First-principles data

At the PBE0-D3(BJ) on r²SCAN+rVV10 geometries level, the reaction Ge-Ge + H2O → Ge-OH + H-Ge of one molecule with one Ge-Ge bond in vitreous GeSe (at one representative 2.47 Å bond, attacked Ge coordinated to 2 Se and 2 Ge, leaving Ge coordinated to 2 Se and 2 Ge at 91°, 102° and 151° to that bond) (remark: not checked against measurements; a learned potential made the glass) shows an energy of the molecule beside the bond before it reacts (relative to the free gas and the empty glass) of -0.48 eV.
At the r²SCAN+rVV10 level, the reaction Si-O + NH3 → Si-NH2 + H-O of one molecule with one Si-O bond in low-density amorphous SiO2 network (representative scissile bond of 1.61 Å, attacked Si center 4-fold coordinated by O, departing O 2-fold by Si with a bond angle of 146°) (remark: not checked against measurements; the glass is a bond-switching model; the starting state may be no true minimum) shows an energy of the molecule beside the bond before it reacts (relative to the free gas and the empty glass) of -0.44 eV.
At the rev-vdW-DF2 on r²SCAN+rVV10 geometries level, the reaction Hf-O + H2 → Hf-H + H-O of one molecule with one Hf-O bond in vitreous Hf2Si2O5N2 (single typical site: bond length 2.11 Å, Hf under attack with 4 O and 2 N neighbors, departing O with 1 Si and 2 Hf neighbors at 97° and 100° to the bond) (remark: not checked against measurements; a learned potential made the glass; other bonds change too; the search is unsure in glasses with a metal) shows an energy of the molecule beside the bond before it reacts (relative to the free gas and the empty glass) of 0.45 eV.
According to r²SCAN+rVV10, the reaction Si-O + H2 → Si-H + H-O of one molecule with one Si-O bond in non-crystalline SiOₓ of composition x = 1.5 (Si44O66 cell) (single representative bond, d(Si–O) = 1.63 Å, ∠Si–O–Si = 146°, attacked Si bonded to 3 O + 1 Si, leaving O to 2 Si) (remark: not checked against measurements; the glass is a bond-switching model) has an energy of the molecule beside the bond before it reacts (relative to the free gas and the empty glass) of -0.09 eV.
At the r²SCAN+rVV10 level, the reaction Si-O + CH3OH → Si-OCH3 + H-O of one molecule with one Si-O bond in Si40O40N18C10H14 model of amorphous SiOCN with 11 at.% hydrogen (site selected as typical, Si–O distance 1.64 Å, first shell of 2 O and 2 C for the attacked Si and 2 Si for the leaving O, Si–O–Si = 120°) (remark: not checked against measurements; the glass is a bond-switching model) shows an energy of the molecule beside the bond before it reacts (relative to the free gas and the empty glass) of -0.78 eV.
According to r²SCAN+rVV10, the reaction Si-O + CH3OH → Si-OCH3 + H-O of one molecule with one Si-O bond in amorphous SiO2 with one OH group to six Si (modelled as Si36O75H6) (at one 1.61 Å bond picked as typical, with the attacked Si bonded to 4 O, and the leaving O to 2 Si at an angle of 156° to the bond) (remark: not checked against measurements; the glass is a bond-switching model) has an energy of the molecule beside the bond before it reacts (relative to the free gas and the empty glass) of -0.53 eV.